Within DFT-PBEsol, the Mn impurity on the (0001) surface of ruthenium metal (#194) (unreconstructed, with the A step (close-packed, with a square microfacet), on the vicinal (01-19) surface with terraces 10.5 Å wide on average, between A and B steps in turn, one Mn per 8.1 Å of step, with Mn in place of a top-layer Ru atom at the step's foot) is found to have a height above the unrelaxed step edge of -2.10 Å, an offset from the unrelaxed step edge towards the lower terrace of 1.55 Å and a shortest Mn-Ru distance of 2.60 Å.